ωB97M-V/SMD//B3LYP-D4 gives the third transition state in the aqueous cleavage of the Si-N bond of Si(NH2)2(OH)-NH2 (a cluster model of silicon nitride) by OH⁻ with N(CH3)4⁺ (3 further explicit waters, etchant at 1 mol/L, its parts already together, associative path; at this point: Si-N breaks and H transfer) a WBI of the Si–N bond to the leaving group of 0.29, an IAO charge on the central Si atom of 1.75 e and a q$_{IAO}$(leaving N) of -0.78 e.